{"compound": "aluminium nitride (AlN)", "system": "Ge atom occupying an Al lattice site neighboring the H interstitial, charge -1, spin 1/2, about Cs symmetry, nucleus: Al with 4 N at 1.84 to 1.91 Å, 3.3 Å from the atom with the most spin, mean of 2 alike", "method": "HSE", "remark": "this charge is never the stable one", "aluminum-27 nuclear quadrupole coupling eQV_zz/h [MHz]": -4.98, "η_EFG": 0.49, "Voronoi spin population of the atom [electrons]": 0.003, "integrated s spin density inside the atomic PAW sphere [electrons]": -0.001, "Nd↑ − Nd↓ in the atom's PAW sphere [electrons]": 0.001}
{"compound": "h-BN", "space_group": "P63/mmc", "system": "B on N's site next to C on N's site, at the measured lattice, charge -1, atom: B with 3 B at 1.57 to 1.60 Å, part of the defect", "method": "HSE06 ΔSCF on r2SCAN geometries", "remark": "such values missed their lab check, which had only other elements", "B 1s core-level shift (CLS) referenced to the ideal bulk crystal [eV]": -5.53}
{"compound": "NH2/OH/NH-terminated a-Si2N2O (1.7, 3.4 and 3.4 groups/nm², respectively)", "system": "etch step (*N)(*O)2Si(OH) + H2O(g) → (*N)(*O)Si(OH)2 + *OH (H2O breaking the Si-O back bond, with a neighbouring group of the surface as the proton's relay), surface Si with pre-reaction bonds to O of 1.62, 1.63 and 1.63 Å and to N of 1.71 Å, of which the 1.63 Å one breaks, lateral cell area 1.18 nm²", "method": "r2SCAN+rVV10", "remark": "one patch of a glass that a learned potential made; one site of one small amorphous model; the surface is metastable, as it has a lower form", "slab valence band maximum (VBM) including surface states, relative to vacuum, before reaction [eV]": -5.75, "vacuum-aligned LUMO level of the starting slab [eV]": -1.30}
{"compound": "crystalline Si3Ge (P-4m2) with 7.5×10²⁰ cm⁻³ of V impurities at 6.25% Ge-site occupancy", "system": "periodically doped ordered alloy, neutral impurities, r2SCAN cell parameters from before doping, excluding SOC", "method": "r²SCAN", "remark": "not checked against measurements", "shift due to doping of the lowest-energy majority-spin level arising from the splitting of the valence band maximum (VBM) [eV]": -0.235, "share of the majority-spin VBM spectral weight carried by the lowest split level [%]": 78, "majority-spin VB edge shift (doped − undoped), second-lowest split level [eV]": 1.020, "spectral weight of the second-lowest-energy component of the split valence band maximum in the majority-spin channel [%]": 9, "shift on doping of the third-lowest level into which the valence band edge splits, majority spin [eV]": 1.220, "majority-spin spectral weight of the third-lowest level of the split top of the valence band [%]": 9}
{"compound": "interstitial O near the interface of amorphous HfO2 on amorphous Al2O3", "system": "4.9 Å into the amorphous Al2O3 from interface 1, bonded to 2 Al + 1 O at charge 0, bonded to 3 Al at charge -2", "method": "HSE", "remark": "one site in one model; the defect moves or rebonds away from this site; its depth differs with its charge", "total spin moment in charge state -2 [μ_B]": 0.00, "closest-neighbor bond length of the O atom, to Al, charge state -2 [Å]": 1.766, "intrinsic atomic orbital (IAO) partial charge of O in charge state -2 [e]": -0.91}
{"compound": "Rh substituting for one W atom at a depth of 1.5 Å in W(100)", "method": "rev-vdW-DF2", "vertical position of Rh above the clean surface's outermost atoms [Å]": -1.07, "Rh displacement from the ideal lattice site [Å]": 0.41, "minimum Rh–W interatomic distance [Å]": 2.76, "Rh Bader charge [e]": -0.70, "maximum host-atom displacement Δr_max [Å]": 0.55}
{"compound": "a-InGaO (In:Ga = 1:1)", "system": "O atom (neighbours Ga at 1.91 Å (which has 4 O), Ga at 1.97 Å (5 O), In at 2.11 Å (5 O)), defect-free quenched configuration #7, spectral broadening 1 eV, measured ZnO peak used as the energy calibration standard", "method": "r2SCAN with a full core hole", "remark": "such values missed their lab check; a learned potential made the glass", "onset energy of the oxygen K-edge NEXAFS spectrum at the 0.25 Mb level [eV]": 531.91, "absorption-weighted mean photon energy ⟨E⟩ at the O K edge from 528 to 548 eV [eV]": 538.70, "oxygen K-edge absorption peak energy (1st of 4 peaks) [eV]": 533.4, "energy of the 2nd of 4 peaks in the O K-edge XANES [eV]": 538.8, "oxygen K-edge NEXAFS peak position (3rd peak out of 4) [eV]": 540.8, "oxygen K-edge absorption peak energy (4th of 4 peaks) [eV]": 544.5}
{"compound": "hafnium zirconate (HfZrO4)", "space_group": "Pc, monoclinic", "system": "Sr atom occupying a Hf lattice site neighboring a Ti atom occupying a Hf lattice site, chemically ordered alloy, most stable configuration at every charge state", "method": "HSE", "remark": "not checked against measurements", "relaxation volume in charge state -2 with the Fermi level at the valence band maximum [Å³]": 12.1, "relaxation volume in charge state -2 with the Fermi level at the conduction band minimum [Å³]": 8.6, "dΔE_f/dε for (001) in-plane biaxial strain (positive in tension), q = -2, εF = 0 at the VBM [meV/%]": -198, "formation energy change per unit tensile strain under [100] uniaxial stress, q = -2, EF at the valence band maximum [meV/%]": -38}
{"compound": "the reaction NiCp(NO)* → Ni(Cp)* + NO* on Ni/Si-terminated NiSi(111) precovered with 7.8 Ni per nm²", "system": "1.16 nm² cell", "method": "r2SCAN+rVV10//rev-vdW-DF2", "remark": "the same calculation in rev-vdW-DF2 missed its lab check on clean surfaces' barriers", "forward activation barrier from the adsorbed reactant [eV]": 0.55, "ETS − E(gas-phase reactant) [eV]": -3.28}
{"compound": "amorphous In-Ga-Zn oxide (In:Ga:Zn = 5:1:3)", "system": "O atom (bonded to 3 In; 3.23 Å from the defect) at an O vacancy holding one H (charge +1; as H on metal; the missing O was bonded to 4 In; nearest metals In at 2.0 Å, In at 2.0 Å, In at 2.3 Å, In at 3.6 Å and In at 3.6 Å)", "method": "HSE06 on r2SCAN geometries", "remark": "such values missed their lab check; a learned potential made the glass", "C_Q(¹⁷O) [MHz]": 5.40}
{"compound": "O absorbed interstitially just under the Sc-terminated ScSi(010) surface", "system": "axes c < a < b, the most weakly bound atom of an adsorbed layer of 5.2 O atoms/nm² (3 per cell), with the others left on the surface, most stable site 2.15 to 4.3 Å deep", "method": "RPBE on rescaled rev-vdW-DF2 geometries", "remark": "the same calculation in rev-vdW-DF2 missed its lab check on pure metals; metastable, as a structure with a displaced host atom lies lower", "energy referenced to oxygen adsorbed on the surface [eV]": 0.74}
{"compound": "amorphous In-Ga oxide (In:Ga = 1:5)", "system": "O atom (bonded to 2 Ga; 3.69 Å from the defect) at interstitial H (charge +1; as a hydroxyl; nearest metals Ga at 2.3 Å, Ga at 2.5 Å, Ga at 2.5 Å, Ga at 2.7 Å and Ga at 3.2 Å)", "method": "r²SCAN", "remark": "not checked against measurements; a learned potential made the glass; without the cell's charged background, about 0.2 eV higher per unit of positive charge; with the core hole its sign may differ", "initial-state O 1s core-level binding energy shift relative to the O average in the defect-free film [eV]": -0.57, "initial-state O 1s core-level binding energy shift relative to the same atom in the defect-free structure [eV]": 0.22}
{"compound": "bare iridium (111) substrate", "system": "band of the symmetric C-H stretch of CH3 bonded to C (one mode per cell) at the reacting site before the step Et* + H* → C2H6 (earlier: C2H6 dissociates at a bond to H), supercell cross-section 1.0 nm²", "method": "GGA-PBEsol", "average bond length for the stretching mode [Å]": 1.112}
{"compound": "interstitial H near the interface of SiO2 on 4H-SiC(1-100)", "system": "1.8 Å into the amorphous SiO2 from interface 2, bonded to 1 O at charge +1, bonded to 1 C at charge -1, Fermi level at the VBM of 4H-SiC, against H2 molecules", "method": "HISS", "remark": "one site in one model; not checked against measurements", "E^f (q = +1) [eV]": -1.28}
{"compound": "(010)-oriented monoclinic HfO2 between (110)-oriented tungsten electrodes with an additional 5.6 oxygen atoms per square nanometre", "system": "Hf atom (bonded to 6 O at 2.05 to 2.18 Å and 1 H at 2.21 Å; bonded to the added H; 2.8 Å into the monoclinic HfO2(010) from the electrode's outer plane) at H on O's site (1.8 Å into the monoclinic HfO2(010) from the electrode's outer plane) in a stack", "method": "r²SCAN", "remark": "one small model of the interface; includes a wider rearrangement of the stack", "ground-state Bader charge of Hf [e]": 2.61, "screening charge (electrons gained) on the core-hole atom in bands within roughly 1 eV of EF": 0.45}
{"compound": "ruthenium monosilicide (RuSi)", "space_group": "Pm-3m, cubic", "system": "Mo interstitial", "method": "optB86b-vdW on r2SCAN geometries", "remark": "not checked against measurements; it pushes an atom of Ru off its site", "dissolution energy of Mo, referenced to bulk Mo [eV]": 7.29}
{"compound": "bare Si(111), with adatoms and rest atoms (2×2)", "system": "C atom (in C2H5S; bonded to 2 H, C and S) of reacted EtSH (split into C2H5S (on Si) and H (on Si)), coverage 0.65 per nm²", "method": "r2SCAN+rVV10", "remark": "the real surface's full reconstruction is left out; other products may be lower", "d(C–H) [Å]": 1.09, "C–C bond length [Å]": 1.52, "d(C–S) [Å]": 1.84, "height h above the top non-H atom of the adsorbate-free slab [Å]": 2.7}
{"compound": "tantalum(III) nitride (TaN)", "space_group": "P-62m, hexagonal", "system": "I trapped at a vacancy of N", "method": "PBEsol on rescaled r2SCAN geometries", "remark": "not checked against measurements; the small cell strains the interstitial, raising its energy; the small cell strains the trapped impurity, raising its energy", "log10 of the vacancy concentration per host atom required to trap 50% of the I at 100 °C": -44.5, "log10 of the vacancy concentration per host atom required to trap 50% of the I at 400 °C": -24.6, "log10 of the vacancy concentration per host atom required to trap 50% of the I at 800 °C": -15.3}
{"compound": "the gas-phase protolysis TaH3Cp2 + HCl → TaH2Cp2Cl + H2", "method": "r2SCAN-D4//ωB97X-D3(BJ)", "remark": "the same calculation in ωB97M-V missed its lab check on transition metals' reaction enthalpies", "molar reaction enthalpy ΔrH at T = 298 K [kJ/mol]": -77.3}
{"compound": "diffusion of the interstitial O along the (101)[010] symmetric tilt grain boundary in θ-CuAl2", "method": "GGA-PBEsol", "remark": "not checked against measurements; a lower structure of the clean boundary exists", "segregation energy of the defect from the CuAl2 lattice interior (negative = trapped at the boundary) [eV]": -0.51}
{"compound": "a-InZnO (In:Zn = 1:2)", "system": "In atom (with a share of the trapped electrons; neighbours O at 2.09, 2.19, 2.23 and 2.26 Å; nearest metal Zn at 2.94 Å; 1.9 Å from the defect) at an O vacancy (charge 0; the missing O was bonded to 1 In and 2 Zn; nearest metals Zn at 1.6 Å, Zn at 1.6 Å, In at 1.9 Å, Zn at 3.3 Å and Zn at 3.4 Å)", "method": "LAK ΔSCF on r2SCAN geometries", "remark": "not checked against measurements; a learned potential made the glass", "In 3d chemical shift in binding energy, referenced to the average of all In sites in the defect-free film [eV]": 0.08}
{"compound": "hydroxyl-covered monoclinic ZrO2(-111) with a bridging OH density of 4.5 × 10¹⁴ cm⁻²", "system": "surface O atom (bonded to H and Zr, and to In of the adsorbate; 0.4 Å above the adsorbate-free surface's top heavy atom) beside intact adsorbed InMe3, surface coverage 0.75 nm⁻²", "method": "HSE06 ΔSCF on r2SCAN+rVV10 geometries", "remark": "its lab check passed, but had no case like this; a bond of the surface opens", "O 1s binding energy (referenced to the vacuum level of the adsorbate-free surface, calibrated to one measured line) [eV]": 536.05, "O 1s core-level shift with respect to the substrate line [eV]": 1.41}
{"compound": "magnesium-doped wurtzite ZnS (4.17% of cation sites)", "system": "no applied stress, one SQS realization with cell contents Zn46Mg2S48", "method": "HSE", "remark": "not checked against measurements", "a-axis length [Å]": 3.842, "c [Å]": 6.287}
{"compound": "aqueous reaction Si(CH3)2(OSiH3)(C(CH3)3) + H3PO4 → Si(CH3)2(C(CH3)3)(OP(O)(OH)2) + SiH3(OH)", "system": "undissociated solutes at 1 mol L⁻¹ in pure water, no explicit solvent molecules", "method": "DLPNO-CCSD(T)/CBS//B3LYP-D4 plus ωB97M-V/SMD solvation", "remark": "checked against only a few measurements", "Gibbs free energy change for the reaction at 25 °C [kJ/mol]": -0.9}
{"compound": "gaseous SbH(NEtMe)2", "system": "name: bis(ethylmethylamido)hydridoantimony", "method": "binary-encounter-Bethe (BEB) theory on G0W0 levels//ωB97X-D3(BJ)", "remark": "not checked against measurements", "Maxwellian EII rate coefficient at kT_e = 2 eV [m³/s]": 1.1e-15, "Maxwellian EII rate coefficient at kT_e = 3 eV [m³/s]": 7.4e-15, "Maxwellian EII rate coefficient at kT_e = 5 eV [m³/s]": 4.3e-14, "Maxwellian EII rate coefficient at kT_e = 10 eV [m³/s]": 2.1e-13}
{"compound": "Ru(0001) surface with a (2×2) overlayer of O in hcp hollows at 0.25 ML coverage", "system": "band of the symmetric Pt-C stretch of CH3 bonded to Pt (one mode per cell) at the reacting site after the step Pt(MeCp)Me3 → C9H15Pt* + H* (Pt(MeCp)Me3 dissociates at a C-H bond of the ring's methyl), supercell cross-section 1.0 nm²", "method": "GGA-PBEsol", "remark": "such values missed their lab check in r2SCAN+rVV10; the product may have lower forms", "harmonic frequency [cm⁻¹]": 561}
{"compound": "saddle-point configuration for an inward Cl hop at the Mo(111) surface", "system": "θ = 1.9 Cl atoms nm⁻², between the preferred surface site and the preferred subsurface site 2.15–4.3 Å deep", "method": "rev-vdW-DF2", "remark": "the saddle leads to a state with a displaced host atom", "maximum host-atom displacement Δr_max [Å]": 0.65, "energy cost of distorting the host lattice [eV]": 4.18}
{"compound": "non-crystalline In–Ga–Zn oxide with [In]:[Ga]:[Zn] = 1:2:1", "system": "O atom (bonded to 2 In, 1 Ga and 1 Zn; 3.54 Å from the defect) at interstitial H (charge -1; as H on metal; nearest metals Ga at 1.6 Å, Ga at 2.7 Å, Zn at 2.7 Å, Zn at 3.0 Å and Zn at 3.3 Å)", "method": "r²SCAN", "remark": "such values missed their lab check; a learned potential made the glass; usually not the lowest form at this charge", "C_Q(¹⁷O) [MHz]": 4.41, "quadrupolar asymmetry": 0.38}
{"compound": "zinc monoxide (ZnO)", "system": "Ga atom occupying a Zn lattice site neighboring a missing O atom, M_tot = 0 μ_B at q = +3, M_tot = 1 μ_B at q = +2, metastable state at q = +3", "method": "HISS", "remark": "one charge is never the lowest (negative U); the pair isn't bound at some charges; from an extrapolated curve; such values missed their lab check", "relaxation energy in charge state +2, from the equilibrium geometry of charge state +3 [eV]": 1.31, "Huang–Rhys factor in charge state +2, starting from the geometry of charge state +3": 55}
{"compound": "hydroxylated (-111) surface of monoclinic HfO2, bearing 2.3 terminal and 2.3 bridging OH groups per square nanometre", "system": "reaction O-H* + Mn(EtCp)2 → O-Mn(EtCp)* + EtCpH (first ligand exchange), periodic surface cell, 1.31 nm²", "method": "rev-vdW-DF2//r2SCAN+rVV10", "remark": "r2SCAN+rVV10 missed its lab check on barriers; a lower path may exist; crowded by its periodic images; the gas's spin state is unsure", "TS energy vs. separated reactants [eV]": -0.71}
{"compound": "Nb(110) with 0.8×10¹⁴ F/cm² on its terrace", "system": "etch step *NbO + *F → NbOF(g) (the Nb is an adatom, and takes F from the terrace), 1.23 nm^2 surface supercell", "method": "r2SCAN+rVV10", "remark": "not checked against measurements", "E_rxn to the adsorbed product state [eV]": -0.15}
{"compound": "(0001)-oriented β-Si3N4 with 6.0 NH2 and 6.0 NH surface species per nm²", "system": "band of the antisymmetric N-H stretch of weakly hydrogen-bonded NH2 bonded to Si (3 modes per cell) at the reacting site before the step N-H* + RuCp2 → N-Ru(C5H5)* + CpH, supercell cross-section 1.5 nm²", "method": "HSE06-D3(BJ)", "remark": "not checked against measurements", "surface-normal component of the infrared intensity per cell [km/mol]": 16}